{"compound": "bare, unpassivated (001) surface of the C54 polymorph of TiSi₂", "system": "surface Ti atom (bonded to 8 Si, and to C and Co of the adsorbate; 0.1 Å below the adsorbate-free surface's top heavy atom) beside reacted Co(CO)3(NO) (split into C3CoO3 (on Si and Ti), N (on Si and Ti) and O (on Si and Ti)), surface coverage 0.64 nm⁻²", "method": "r2SCAN ΔSCF on r2SCAN+rVV10 geometries", "remark": "its lab check passed, but had no case like this; the thin slab distorts; the surface is metastable, as it has a lower form; other products may be lower", "Ti 2p3/2 core-level shift with respect to the substrate line [eV]": 0.53, "initial-state component of the Ti 2p3/2 binding energy shift with respect to the substrate line [eV]": 0.89, "screening component of the substrate-referenced titanium 2p3/2 binding-energy shift [eV]": -0.36}
{"compound": "bare rutile TiO2(110)", "system": "surface Ti atom (bonded to 5 O, and to S of the adsorbate; 1.0 Å below the adsorbate-free surface's top heavy atom) beside the adsorbed product of the step H2S → SH* + H* (H2S dissociates at a bond to H), coverage 0.87 per nm²", "method": "PBEsol ΔSCF on r2SCAN+rVV10 geometries", "remark": "its lab check passed, but had no case like this; the product may have lower forms; less sure for a transition metal in a compound", "Ti 2p3/2 core-level shift with respect to the substrate line [eV]": -0.07}